cubic Mn<sub>2</sub>Co<sub>21</sub>B<sub>6</sub> [Fm-3m], (001) biaxial strain, ε = +1.5% / r²SCAN / magnetization M: 1.26 Bohr magnetons per atom
monoclinic ordered Hf<sub>0.5</sub>Ti<sub>0.5</sub>Au [C2/m], +2.4% [100] uniaxial strain / HSE06 / density of states within about 0.2 eV of the Fermi energy: 0.312 states/eV per atom / spin polarization around the Fermi energy: 0.32 % / largest atomic spin magnetic moment: 1.304 μB
rhombohedral Sc<sub>2</sub>Rh<sub>4</sub>ZnAl [R-3m] / PET-OMat-S (machine-learned potential) / lowest zone-centre optic mode frequency (negative when imaginary): 107.5 1/cm
MnFeNi4Ga2 [P4/mmm] / PBEsol / c<sub>44</sub>: 112.7 GPa / ν (Hill average): 0.336 / longitudinal wave speed c<sub>L</sub> in a polycrystal: 5.655 km s⁻¹ / speed of sound (shear waves, polycrystal): 2.812 km s⁻¹ / Debye temperature from elastic constants: 416.8 K